Computed values

crystal	symmetry	system	method	D(E) averaged from about 0.4 eV below to about 0.4 eV above EF [states/eV per atom]
SrZn	Pnma	neutral C interstitial, 32-atom cell	r2SCAN+rVV10	0.744